First-principles data

- Bi5SbTe3Se6, two-dimensional crystal: DFT-HSE06 (remark: doubtful: it includes the strain energy of another functional's geometry) energy of mixing from Bi5SbTe9 and Bi5SbSe9 as such sheets 19.71 meV/atom